First-principles data

Calculations on an O vacancy near the interface of a Hf0.5Zr0.5O2 and SiO2 bilayer on Si(001), Hf0.5Zr0.5O2 outermost (4.6 Å into the amorphous Hf0.5Zr0.5O2 from interface 2, the first interface of SiO2 with Hf0.5Zr0.5O2, at a site bonded to 2 Hf + 1 Zr) with HSE06 (remark: one site in one model) yield a total spin moment in charge state +1 of 1 μB, a minimum Hf–Hf distance across the vacancy (q = +1) of 3.81 Å and a maximum Hirshfeld spin moment on a single atom (Zr), charge state +1 of 0.45 μB.
Calculations on a defect pair of a germanium-on-gallium substitution and a nitrogen interstitial (Ge_Ga–N_i) in wurtzite GaN (charge +1, spin 1/2, about C1 symmetry, nucleus: Ga with 4 N at 1.90 to 1.93 Å, 1.9 Å from the atom with the most spin) with r2SCAN on HSE06 geometries (remark: the isotropic part lacks core polarization; in a test radical the isotropic part was over 25% off the all-electron value) yield an isotropic hf interaction constant a of ⁶⁹Ga of 5.56 MHz and an anisotropic part (A∥ − a_iso)/2 of the ⁶⁹Ga hyperfine interaction of 8.96 MHz.
With LDA on r2SCAN+rVV10 geometries, we obtain for a shorted capacitor of wurtzite AlN (0001) between Ti-ended TiN(111) electrodes (8 cation planes thick, rock-salt TiN strained to fit the film, abrupt single-domain model, with 1/3 N removed for each outermost cation at its top interface) (remark: not checked against measurements; sensitive to spin) a change in mean electron barrier of both interfaces on polarization reversal (P_up − P_down) of 0.20 eV.
With PBEsol, we obtain for the band of the Ru-O stretch of O bonded to Ru (one mode per cell) at the reacting site after the step RuO4 → RuO3* + O* on bare Cu(111) (0.9 nm² cell) (remark: not checked against measurements; the product may have lower forms) an integrated IR absorption intensity per cell, polarised along the surface normal of 98 km/mol.
Calculations on a C atom (in CH3; bonded to 3 H, and to Al of the surface) of reacted SiMe3(NHSiMe3) (split into C5H16NSi2 (on Al and N) and CH3 (on Al)) on bare AlN(10-10) (coverage 0.59 per nm²) with r2SCAN ΔSCF on r2SCAN+rVV10 geometries (remark: its lab check passed, but had no case like this; other products may be lower) yield a binding energy E_b of the carbon 1s level with respect to the vacuum level of the surface without adsorbates (calibrated to one measured line) of 287.86 eV.
Calculations on the reaction HF(g) → HF(surface, split or whole) on initially bare α-Al2O3(1-102), after adsorbing 8.2 HF per nm² (1.22 nm² cell) with rev-vdW-DF2//r2SCAN+rVV10 (remark: not checked against measurements) yield a mean energy of reaction for building up this coverage from zero of -2.01 eV and a mean reaction energy between 6.6 nm⁻² and this coverage of -1.93 eV.
Calculations on an O atom (in C6H15O3Ti; bonded to H and Ti, and to Hf of the surface) of the adsorbed product of the step O-Ti(OiPr)3* + H2O → O-Ti(OH)(OiPr)2* + iPrOH (earlier: Ti(OiPr)4 binds at O-H and loses OiPr as iPrOH) on HfO2(-111) (monoclinic, hydroxylated, 2.3 terminal OH nm⁻² + 2.3 bridging OH nm⁻²) (θ = 0.76 nm⁻²) with PBEsol ΔSCF on r2SCAN+rVV10 geometries (remark: its lab check passed, but had no case like this; the product may have lower forms) yield a binding energy E_b of the oxygen 1s level with respect to the vacuum level of the surface without adsorbates (calibrated to one measured line) of 537.21 eV and a ΔE_B(O 1s) relative to the substrate line of 1.86 eV.
Calculations on Cl trapped at a vacancy of Ir in IrO2 (space group P42/mnm) (Cl next to 4 O, including the vacancy's formation, Cl taken from Cl2 gas, removed Ir referred to the pure element) with r2SCAN+rVV10 on rescaled r2SCAN geometries (remark: not checked against measurements) yield a solution energy E_sol excluding zero-point energy of 5.97 eV and an energy of solution corrected for zero-point vibrations using r2SCAN frequencies of 6.00 eV.